Simulation summary

α-Ga₂O₃ (R-3c) with W at 3.12% of the Ga positions and a dopant density of 1.3 × 10²¹ /cm³, periodic array of neutral dopants, at the undoped r2SCAN lattice, site symmetry 3 by r²SCAN (remark: not checked against measurements) => average first-shell distance around tungsten 2.086 Å, minimum nearest-neighbour distance of W 2.061 Å, max. W NN distance 2.110 Å, displacement of the W atom from its ideal lattice site 0.05 Å, mag. moment/dopant 2.93 μB, average bond length of the replaced host atom before doping 1.999 Å